Simulation summary

- clean Al(111), O atom (bonded to 3 Al of the surface) of reacted H2O2 (split into H2O (on Al) and O (on Al)), adsorbed at a surface density of 0.91 × 10¹⁴ per cm²: PBEsol ΔSCF on r²SCAN+rVV10 geometries (remark: not checked against measurements; other products may be lower) core-level O 1s binding-energy shift (relative to O bonded to H and O in gaseous H2O2, after adding the adsorbate-free surface's work function) -5.70 eV
- amorphous Ga2O3, O atom (of a hydroxyl; neighbours Ga at 1.86 Å (which has 4 O), Ga at 1.97 Å (5 O); H at 0.968 Å; 0.97 Å from the defect) at interstitial H (charge -1; as a hydroxyl; nearest metals Ga at 2.4 Å, Ga at 2.4 Å, Ga at 2.9 Å, Ga at 3.3 Å and Ga at 3.4 Å): LAK ΔSCF on r²SCAN geometries (remark: a learned potential made the glass; metals trap two of the electrons; includes a lasting rearrangement of the glass; without the cell's charged background, about 0.2 eV higher per unit of positive charge) core-level O 1s binding-energy shift (relative to its element's mean in the defect-free film) 1.92 eV
- hydroxylated hexagonal La2O3(0001), with 10.0 OH per nm², O atom (in C3H8AlO2; bonded to C and Al; accepting 2 H bonds from O) of the adsorbed product of the step O-AlMe(OiPr)* + H2O → O-Al(OH)(OiPr)* + CH4 (earlier: AlMe2(OiPr) monomer binds at O-H and loses Me as CH4), coverage 0.83 per nm²: HSE06 ΔSCF on r²SCAN+rVV10 geometries (remark: not checked against measurements; one of several forms of this termination; the surface is metastable, as it has a lower form; the product may have lower forms; a little less sure, as it converged slowly) core-level O 1s binding-energy shift (relative to O bonded to C and Al in gaseous AlMe2(OiPr)) -1.61 eV
- fluorinated bixbyite Y2O3(111), with 3.1 bridging F per nm², O atom (in CHO2; bonded to C, and to 2 Y of the surface) of reacted HCOOH (split into CHO2 (on Y) and H (on O)), coverage 0.52 per nm²: PBEsol ΔSCF on r²SCAN+rVV10 geometries (remark: not checked against measurements; other products may be lower) core-level O 1s binding-energy shift (relative to O bonded to C in gaseous HCOOH) -2.01 eV
- (111)-oriented CoSi₂ with a bare surface ending in the atomic planes Si, Co, Si, O atom (bonded to 2 Si and Co of the surface) of reacted RuO4 (split into O3Ru (on Co and Si) and O (on Co and Si)), adsorbed at a surface density of 0.91 × 10¹⁴ per cm²: RPBE ΔSCF on r²SCAN+rVV10 geometries (remark: not checked against measurements; other products may be lower) core-level O 1s binding-energy shift (relative to O bonded to Ru in gaseous RuO4, after adding the adsorbate-free surface's work function) -3.47 eV
- non-crystalline In–Ga–Zn oxide with [In]:[Ga]:[Zn] = 1:4:1, O atom (neighbours Ga at 1.82 Å (which has 4 O), Ga at 1.98 Å (5 O), In at 2.22 Å (5 O)), sample 7, generated by quenching, no defect introduced: LAK ΔSCF on r²SCAN geometries (remark: not checked against measurements; a learned potential made the glass) core-level O 1s binding-energy shift (relative to its element's mean in the defect-free film) -0.26 eV
- Al2O3 on 4H-SiC(0001), O atom (bonded to 3 Al at 1.75 to 1.94 Å; 3.4 Å from the defect's centre; 5.0 Å into the amorphous Al2O3 from the interface at the C face (000-1) of 4H-SiC) at an O vacancy (charge 0; 5.3 Å into the amorphous Al2O3 from the interface at the C face (000-1) of 4H-SiC) in a stack: PBEsol ΔSCF on HSE06 geometries (remark: atoms' shifts narrowly missed their lab check; one small model of the interface) core-level O 1s binding-energy shift (relative to the same atom without the defect) -0.45 eV, initial-state part of the O 1s shift (relative to the same atom without the defect) -0.55 eV, final-state (screening) part of the O 1s shift (relative to the same atom without the defect) 0.10 eV
- clean Cu(111), O atom (bonded to C and Si; one of 3 alike) of intact adsorbed (3-aminopropyl)triethoxysilane, adsorbed at a surface density of 0.67 × 10¹⁴ per cm²: r²SCAN ΔSCF on r²SCAN+rVV10 geometries (remark: not checked against measurements; the hole is probably overscreened in this small cell) core-level O 1s binding-energy shift (relative to O bonded to C and Si in gaseous APTES, after adding the adsorbate-free surface's work function) -0.20 eV, final-state (screening) part of the O 1s shift (relative to O bonded to C and Si in gaseous APTES, after adding the adsorbate-free surface's work function) -1.41 eV